We ran PBEsol on the band of the symmetric N-C stretch of CH3 bonded to N (mixed with the torsion of OH bonded to Si; Si-O stretch of OH bonded to Si; the lower in wavenumber of 2 such; one mode per cell) at the reacting site after the step O-H* + SiMe2(NMe2)2 → O-SiMe(NMe2)2* + CH4 on SiO$_{2}$(101) (α-cristobalite, 4.9 single silanols/nm²) (A$_{cell}$ = 1.6 nm²) (remark: not checked against measurements; the product may have lower forms; rough, from few k-points) and found that its infrared intensity per cell, sum of the two in-plane polarizations is 130 km/mol.
When the band of the scissor of SiH2 bonded to two Si (one mode per cell) at the reacting site before the step H* + H* → H2(g) (with one atom from each of two neighbouring top atoms that aren't dimerised (SiH-H and GeH-H); each site atom also has an outer H) on Si(001)-(2×1):H surface (A$_{cell}$ = 2.4 nm²) is calculated with r2SCAN+rVV10 (remark: not checked against measurements), the infrared intensity I$_{⊥}$ (per cell, field perpendicular to the surface plane) is 16 km/mol.
When the band of the bend of CH bonded to two C and Ru (mixed with the bend of CH bonded to two C; the 2nd highest in wavenumber of 6 such; one mode per cell) at the reacting site before the step C5H5* + H* → CpH (earlier: CpH dissociates at a bond to H) on bare ruthenium (0001) substrate (A$_{cell}$ = 1.0 nm²) is calculated with PBEsol (remark: not checked against measurements), the infrared intensity I$_{⊥}$ (per cell, field perpendicular to the surface plane) is 0.0 km/mol.
We ran rev-vdW-DF2 on the band of the symmetric Mo-Si stretch of SiH bonded to four Mo (one mode per cell) at the reacting site after the step SiH2Cl* → SiH2* + Cl* (earlier: SiH2Cl2 dissociates at its bond to Cl) on bare molybdenum (110) substrate (A$_{cell}$ = 1.1 nm²) (remark: not checked against measurements; the product may have lower forms) and found that its infrared intensity I$_{⊥}$ (per cell, field perpendicular to the surface plane) is 1.0 km/mol.
When the band of the antisymmetric C-H stretch of CH3 bonded to Pt (4 modes per cell) at the reacting site after the step Pt(MeCp)Me3 → Pt(MeCp)Me2* + Me* on bare iridium (111) substrate (A$_{cell}$ = 1.0 nm²) is calculated with PBEsol (remark: not checked against measurements; other bonds also changed, which the equation doesn't show; the product may have lower forms), the infrared intensity I$_{⊥}$ (per cell, field perpendicular to the surface plane) is 16 km/mol.
We ran PBEsol on the band of the antisymmetric Al-F stretch of F bonded to two Al (mixed with the Al-F stretch of F bonded to two Al; the higher in wavenumber of 2 such; 2 modes per cell) on fluorinated α-Al2O3(0001), with 15.3 bridging F per nm² (A$_{cell}$ = 1.4 nm²) (remark: not checked against measurements; rough, from few k-points) and found that its infrared intensity per cell, sum of the two in-plane polarizations is 0.0 km/mol.
We ran rev-vdW-DF2 on the band of the Al-C stretch of CH3 bonded to Al and Hf (mixed with the Al-O stretch of OH bonded to Al and Hf; one mode per cell) at the reacting site after the step O-H* + AlMe3 → O-AlMe2* + CH4 on HfO$_{2}$($\bar{1}$11) (monoclinic, hydroxylated, terminal OH 2.3/nm², bridging OH 2.3/nm²) (A$_{cell}$ = 1.3 nm²) (remark: not checked against measurements; the product may have lower forms) and found that its infrared intensity I$_{⊥}$ (per cell, field perpendicular to the surface plane) is 0.5 km/mol.
We ran rev-vdW-DF2 on the band of the wag of NH2 bonded to N and Rh (mixed with the bend of NH bonded to N and two Rh; one mode per cell) at the reacting site after the step N2H4 → NHNH2* + H* (N2H4 dissociates at a bond to H) on bare rhodium (111) substrate (A$_{cell}$ = 1.0 nm²) (remark: not checked against measurements; the product may have lower forms) and found that its infrared intensity I$_{⊥}$ (per cell, field perpendicular to the surface plane) is 22 km/mol.
We ran PBEsol on the band of the bend of CH bonded to two C and two W (mixed with the bend of CH bonded to two C and W; the highest in wavenumber of 5 such; 2 modes per cell) at the reacting site after the step RuCp2 → Ru(C5H5)* + C5H5* on bare W(110) (1.1 nm² cell) (remark: not checked against measurements; the product may have lower forms) and found that its infrared intensity I$_{⊥}$ (per cell, field perpendicular to the surface plane) is 0.1 km/mol.
We ran r2SCAN+rVV10 on the band of the antisymmetric C-H stretch of CH3 bonded to Si (6 modes per cell) at the reacting site after the step SiMe3(NMe2) → SiMe3* + NMe2* on clean p(2×2)-reconstructed Ge(100) surface with asymmetric dimers (A$_{cell}$ = 1.3 nm²) (remark: not checked against measurements; the product may have lower forms) and found that its infrared intensity I$_{⊥}$ (per cell, field perpendicular to the surface plane) is 14 km/mol.
When the band of the bend of CH bonded to two C (mixed with the C-C stretch of CH bonded to two C; the highest in wavenumber of 9 such; one mode per cell) at the reacting site after the step N-H* + SiPh(OMe)3 → N-SiPh(OMe)2* + MeOH on β-Si3N4(0001) with 6.0 NH2 and 6.0 NH per nm² (1.5 nm² cell) is calculated with r2SCAN+rVV10 (remark: not checked against measurements; the product may have lower forms), the infrared intensity I$_{⊥}$ (per cell, field perpendicular to the surface plane) is 0.1 km/mol.
We ran rev-vdW-DF2 on the band of the umbrella of CH3 bonded to Al (one mode per cell) at the reacting site after the step AlMe2* → AlMe* + Me* (earlier: AlMe3 monomer dissociates at its bond to Me) on a-InGaZnO$_{4}$, bare surface (A$_{cell}$ = 1.2 nm²) (remark: not checked against measurements; one small patch, and a learned potential made the glass; the product may have lower forms) and found that its infrared intensity I$_{⊥}$ (per cell, field perpendicular to the surface plane) is 4.6 km/mol.
When the band of the skeletal bend at C bonded to O and Ru (mixed with the skeletal bend at Ru bonded to three Al and six C; symmetric Ru-C stretch of C bonded to O and Ru; the 2nd highest in wavenumber of 3 such; 2 modes per cell) at the reacting site after the step Ru(dmbd)(CO)3 → Ru(dmbd)(CO)2* + CO* (dmbd = 2,3-dimethylbutadiene) on bare aluminum (111) substrate (A$_{cell}$ = 1.1 nm²) is calculated with rev-vdW-DF2 (remark: not checked against measurements; the product may have lower forms), the infrared intensity I$_{⊥}$ (per cell, field perpendicular to the surface plane) is 14 km/mol.
We ran PBEsol on the band of the Hf-O stretch of O bonded to Hf and two La (one mode per cell) at the reacting site after the step HfCl4 → HfCl3* + Cl* on bare hexagonal La2O3(0001) (1.2 nm² cell) (remark: not checked against measurements; other bonds also changed, which the equation doesn't show; the product may have lower forms) and found that its infrared intensity I$_{⊥}$ (per cell, field perpendicular to the surface plane) is 100 km/mol.